Formula & Symmetry & System & Theory & Remark & Result \\
\hline
4H-SiC & P63mc & Mg on Si's site next to Si on C's site, 4H polytype, charge -1, spin 1/2, on the quasi-cubic site of C and the quasi-cubic site of Si, about C3v symmetry, nucleus: Si with 4 C at 1.90 to 1.91 Å, 3.26 Å from the atom with the most spin & DD-PBE0 on HSE06 geometries & - & spin density integrated over the atom's Voronoi cell 0.006 electrons \\
monoclinic hafnia & P2$_{1}$/c & S-Lu pair (S$_{O}$–Lu$_{Hf}$), charge 0, spin 1/2, on the O site with 3 Hf at a mean 2.08 Å, about C1 symmetry, nucleus: Hf with 6 O at 2.07 to 2.19 Å and 1 S at 2.46 Å, 2.46 Å from the atom with the most spin & r2SCAN on HSE06 geometries & this charge is never the stable one & spin density integrated over the atom's Voronoi cell -0.002 electrons \\
zinc-blende gallium phosphide & F-43m & vacancy-N pair (V$_{Ga}$–N$_{P}$), charge -2, spin 1/2, about C1 symmetry, nucleus: P with 4 Ga at 2.36 to 2.38 Å, 3.94 Å from the atom with the most spin & r2SCAN on HSE06 geometries & - & spin density integrated over the atom's Voronoi cell 0.027 electrons \\
monoclinic gallium(III) oxide & - & C dopant on an O site (C$_{O}$), charge -1, spin 1/2, on the O site with 3 Ga at a mean 1.87 Å, about Cs symmetry, nucleus: Ga with 4 O at 1.84 to 1.85 Å, 3.36 Å from the atom with the most spin, mean of 2 alike & hybrid DFT (HSE06) & - & spin density integrated over the atom's Voronoi cell 0.000 electrons; p-orbital spin population in the atom's PAW sphere -0.001 electrons \\
germanium-I & - & Co in an interstitial position (Co$_{i}$), at the measured lattice, charge +1, spin 1, about Td symmetry, nucleus: Co with 10 Ge at 2.52 to 2.85 Å, part of the defect and with the most spin & hybrid DFT (HSE06) & - & spin density integrated over the atom's Voronoi cell 1.886 electrons; net s-electron spin within the atom's projector augmented-wave sphere 0.012 electrons; p-orbital spin population in the atom's PAW sphere 0.010 electrons; d contribution to the site's PAW-sphere spin magnetisation 1.858 electrons \\
cubic yttria & Ia-3 & vacancy-Si pair (V$_{Y}$–Si$_{Y}$), charge -1, spin 1/2, on the Y site with 6 O at a mean 2.28 Å and the Y site with 6 O at a mean 2.28 Å, about C1 symmetry, nucleus: Y with 6 O at 2.19 to 2.53 Å, 2.19 Å from the atom with the most spin & hybrid DFT (HSE06) & this charge is never the stable one & spin density integrated over the atom's Voronoi cell -0.013 electrons; net s-electron spin within the atom's projector augmented-wave sphere -0.002 electrons; p-orbital spin population in the atom's PAW sphere -0.007 electrons; d contribution to the site's PAW-sphere spin magnetisation -0.015 electrons; f-projected spin magnetization within the atom's PAW sphere 0.001 electrons \\
wurtzite AlN & P63mc & Pt on Al's site, charge -1, spin 1, about Cs symmetry, nucleus: Pt with 4 N at 2.11 to 2.17 Å, part of the defect and with the most spin & PBEsol on HSE06 geometries & - & spin density integrated over the atom's Voronoi cell 1.002 electrons \\
cubic gallium arsenide & - & Zn-Ga pair (Zn$_{Ga}$–Ga$_{As}$), charge 0, spin 1/2, about Cs symmetry, nucleus: Ga with 4 As at 2.45 to 2.46 Å, 6.16 Å from the atom with the most spin, mean of 2 alike & r2SCAN on HSE06 geometries & probably depends on the cell's size & spin density integrated over the atom's Voronoi cell 0.016 electrons \\